Calculated properties

formula & symmetry & system & functional & average volume per atom [Å^3/atom] \\
\hline
Hf3TiGe7TcF32 & Cm & - & r2SCAN+rVV10 & 15 \\
trigonal K$_2$Hf(PO$_4$)$_2$ & P$\bar{3}$ & - & r2SCAN+rVV10 & 16 \\
monoclinic Mo$_6$Ni$_3$GaN$_2$ & P2$_1$ & - & DFT (r2SCAN) & 12 \\
tetragonal TaMo$_2$Sn & P4/nmm & treated as non-magnetic & DFT (r2SCAN) & 19 \\
HgGaO2 & C2/m & - & r2SCANh & 14 \\
triclinic Ag$_{24}$OS$_7$Br$_8$ & P$\bar{1}$ & - & r2SCANh & 22 \\
CrSnO4F2 & C2/m & - & r2SCAN+rVV10 & 14 \\
rhombohedral CsHf$_4$N$_5$ & R$\bar{3}$m & - & DFT (r2SCAN) & 14 \\
orthorhombic Ca$_2$ZnO$_3$ & Immm & - & DFT (r2SCAN) & 13 \\
rhombohedral Al$_2$S$_3$ & R$\bar{3}$c & - & HSE06+D3 & 17 \\
monoclinic Sb$_2$SiO$_5$ & C2/c & - & DFT (r2SCAN) & 14 \\
rhombohedral BeGaAsTe & R3m & - & r2SCAN+rVV10 & 22 \\